Calculated properties

## orthorhombic Cd2PtO4 [Pbam]
r2SCAN meta-GGA results
energy of formation: -1.06 eV/atom

## hexagonal Nb6NiGa2 [P-62m]
r2SCAN meta-GGA results
energy of formation: -0.26 eV/atom

## sulvanite-type Cu3VTe4
r²SCAN+rVV10 results
energy of formation: -0.28 eV/atom

## orthorhombic Ca4Pd3Ga [Pmm2]
r2SCAN meta-GGA results
energy of formation: -0.65 eV/atom